GGA-PBEsol gives In2TiAlSbAs3 (Cm) a density of states within about 0.2 eV of the Fermi level of 0.389 states/eV per atom, a spin polarisation near the Fermi level of 82.39 % and a largest spin moment on one atom of 0.756 μB.
GGA-PBE predicts that GeSi9 (I-4m2) (uniaxial strain ∥ [100]: +0.8%) has a hole mass (harmonic mean over directions) of 0.208 m_e.
GGA-PBE gives Ca3SbVO7 (I4mm) a calculated band gap of 0.00 eV.
MACE-MPA-0 (machine-learned potential) predicts that TaNbRu5Pt (Pmm2) (-1% biaxial strain in the (001) plane) has an energy relative to the unstrained cell of 3.850 meV/atom and a mean in-plane stress, positive in tension of -4.134 GPa.
GGA-PBEsol gives RuCu2Al6 (I4/mmm) a volume of 16.1 Å³/atom.
DFT-LDA predicts that NaLiAl2Se4 (P4/mmm) (remark: doubtful: it includes the strain energy of another functional's geometry) has a formation energy of -0.74 eV/atom.
GGA-PBEsol predicts that Al2AsSb (P-4m2) (remark: without LO-TO splitting) has a highest zone-center phonon frequency of 356 cm-1.
PBEsol+D3(BJ) predicts that InGaAs2 (Cm) (ordered Cm structure with 56% unlike-atom pairs) (remark: doubtful: it includes the strain energy of another functional's geometry) has a formation energy of -0.18 eV/atom.